First-principles data

* NbWMoSe6 in Cm, -3% biaxial strain in the (010) plane, other dimensions held: GFN1-xTB (tight binding) density of states within about 0.2 eV of the Fermi level 0.776 states/eV per atom
* Pt3AgIn2 in P4/mmm: WC refractive index at 193 nm 1.692, extinction coefficient at 193 nm 2.220
* W₅Nb₂Ta in Cmcm, no. 63: PET-MAD-S 1.6 (machine-learned potential) volume 17 Å³ per atom
* Sn₄Ag₃Ni₅Zr₄ in P-43m, no. 215, on the lattice of Zr4Ag3Pd5Sn4: r²SCAN density of states within about 0.4 eV of the Fermi level 0.392 states/eV per atom